Computed values

- orthorhombic ZrNbSiGe [Pmmm], -0.5% equibiaxial strain in (100): r2SCAN meta-GGA density of states within about 0.2 eV of the Fermi level 0.543 states/eV per atom, mean Fermi velocity 5.568 10⁵ m/s, energy relative to the unstrained cell 0.670 meV/atom, mean in-plane stress, positive in tension -1.008 GPa
- orthorhombic ScTaC2 [Pmmn]: r2SCAN meta-GGA density of states within about 0.2 eV of the Fermi level 0.115 states/eV per atom
- orthorhombic SrAuSn2 [Cmcm], under uniaxial strain of -2% in the [100] direction: vdW-DF3-opt1 density of states within about 0.2 eV of the Fermi level 0.364 states/eV per atom
- orthorhombic CaIrSn2 [Cmcm], +4.5% [010]/[001] shear strain: BEEF-vdW density of states within about 0.2 eV of the Fermi level 0.390 states/eV per atom
- cubic GdAu2Li [Fm-3m]: DFT (PBEsol) density of states within about 0.2 eV of the Fermi level 0.680 states/eV per atom, mean Fermi velocity 5.691 10⁵ m/s, spin polarisation near the Fermi level -12.16 %, elastic constant C11 90.52 GPa, elastic constant C12 70.32 GPa, elastic constant C44 -8.27 GPa
- tetragonal Au2AgSb [P4/mmm]: DFT-LDA (remark: doubtful) density of states within about 0.2 eV of the Fermi level 0.386 states/eV per atom
- Pd7Al [Fm-3m]: HSE06 hybrid DFT density of states within about 0.2 eV of the Fermi level 0.901 states/eV per atom
- tetragonal Bi2RuFeO6 [P4/mmm], at 5 gigapascals: DFT (PBEsol) density of states within about 0.2 eV of the Fermi level 0.467 states/eV per atom, spin polarisation near the Fermi level -46.41 %, largest spin moment on one atom 3.270 μB
- TiAl5TaCr2 [Cm]: DFT (PBEsol) density of states within about 0.2 eV of the Fermi level 0.606 states/eV per atom
- cubic VPt [Pm-3m], fixed TiPt cell: r2SCAN meta-GGA density of states within about 0.2 eV of the Fermi level 1.247 states/eV per atom, mean Fermi velocity 3.068 10⁵ m/s, spin polarisation near the Fermi level 50.21 %, largest spin moment on one atom 2.173 μB
- cubic HfNi4Hg [F-43m]: r2SCAN+rVV10 density of states within about 0.2 eV of the Fermi level 0.661 states/eV per atom
- SbNiF6 [R-3]: LDA (VWN) density of states within about 0.2 eV of the Fermi level 0.326 states/eV per atom, spin polarisation near the Fermi level -74.27 %, largest spin moment on one atom 1.389 μB